Computed values

Formula  System  Functional  Remark  XPS chemical shift of Zr 3d5/2 from the substrate component [eV]
clean m-ZrO2(-111)  surface Zr atom (bonded to 7 O, and to F of the adsorbate; 1.4 Å below the adsorbate-free surface's top heavy atom) beside reacted CF2 (split into CF (on O and Zr) and F (on Zr)), at a coverage of 0.75/nm²  PBEsol ΔSCF on r2SCAN+rVV10 geometries  its lab check passed, but had no case like this; other products may be lower; less sure for a transition metal in a compound  -0.20